First-principles data

formula  case  theory  remark  energy relative to Ab Bc stacking [meV per unit cell]  perpendicular distance between facing atomic planes of neighbouring layers [Å]  electrostatic potential difference (vacuum above minus vacuum below) [mV]
parallel bilayer of BN with its upper layer shifted 5/12 of the cell's long diagonal from Ab Ab stacking  sites lettered from the bottom, anions in capitals, Ab Bc is at 1/3  r2SCAN+rVV10  not checked against measurements  2.49  3.313  78.8